Computed values

r²SCAN+rVV10 gives Ti3Zr [#65] (remark: doubtful: it includes the strain energy of another functional's geometry) an energy of formation of 0.12 eV per atom.
PET-MAD-S 1.6 (machine-learned potential) gives ZnIn3PTeSe3 [P1] an energy of formation of -0.62 eV per atom.
optB88-vdW predicts that CoNiPt2Si2 [#160] has an energy of formation of -0.43 eV per atom.
r²SCAN+D3(BJ) predicts that In2N7Sc3Y2 [#160] has an energy of formation of -1.52 eV per atom.
DFT-LDA gives Br5ClHfZr [#8] (remark: doubtful: it includes the strain energy of another functional's geometry) an energy of formation of -1.73 eV per atom.
HSE06+D3(BJ) gives S3TeTiW [#156] an energy of formation of -0.97 eV per atom.
optB86b-vdW gives MgHgTe2 [Cm] (remark: doubtful: it includes the strain energy of another functional's geometry) an energy of formation of -0.46 eV per atom.
HSE06 hybrid DFT predicts that EuGa3La2 [#123] has an energy of formation of -0.55 eV per atom.
vdW-DF gives HgPtCl6 [C2/m] an energy of formation of -0.75 eV per atom.
GGA-PBEsol predicts that AlAu4Ga3Mg4 [#215] has an energy of formation of -0.41 eV per atom.
DFT-LDA gives OTi3 [#167] an energy of formation of -1.65 eV per atom.
r2SCAN meta-GGA gives La2NiTe [#166] an energy of formation of -0.96 eV per atom.